Calculated properties

Ta5VCN2 (space group P3m1) was studied in DFT (PBEsol), where its bulk modulus K equals 273 GPa.

InRh2NiC (space group P4/mmm) was studied in MACE-MPA-0 (machine-learned potential), where its bulk modulus K equals 203 GPa.

Al<sub>5</sub>CuRu<sub>4</sub> (space group P-6m2) was studied in DFT (PBEsol), where its bulk modulus K equals 181 GPa.

Within SevenNet-l3i5 (machine-learned potential), In4AlN2Sb3 (space group R3m) is found to have a bulk modulus K of 48 GPa.

Within DFT (PBEsol), GeNbPd (space group P6<sub>3</sub>/mmc) is found to have a bulk modulus K of 194 GPa.

CrNi<sub>2</sub>Pd (space group P4/mmm) was studied in DFT (PBEsol), where its bulk modulus K equals 211 GPa.

Within DFT-LDA, NaSe2F2 (space group C2/m) is found to have a bulk modulus K of 36 GPa.

AlMg<sub>3</sub>Zr<sub>4</sub> (space group P4/mmm) was studied in MACE-MPA-0 (machine-learned potential), where its bulk modulus K equals 85 GPa.

CsRb3TeHI (space group Imm2) was studied in DFT (PBEsol), where its bulk modulus K equals 12 GPa.

AsGeNa (space group R3m) was studied in vdW-DF, where its bulk modulus K equals 29 GPa.

Within HSE06 hybrid DFT, Al<sub>2</sub>AuZr (space group P4/mmm) is found to have a bulk modulus K of 125 GPa.

Within GFN1-xTB (tight binding), Ga3AlBP5 (space group R3m) is found to have a bulk modulus K of 80 GPa.

Within PET-OMat-S (machine-learned potential), N<sub>2</sub>Sc<sub>3</sub> (space group R-3m) is found to have a bulk modulus K of 115 GPa.

HfPt<sub>3</sub>Zn<sub>3</sub>Zr<sub>2</sub> (space group Amm2) was studied in DFT (PBEsol), where its bulk modulus K equals 164 GPa.

HfRuZr<sub>4</sub> (space group P4/mmm) was studied in DFT (PBEsol), where its bulk modulus K equals 119 GPa.

AgC<sub>2</sub>InZr<sub>4</sub> (space group P-6m2) was studied in PET-MAD-S 1.6 (machine-learned potential), where its bulk modulus K equals 109 GPa.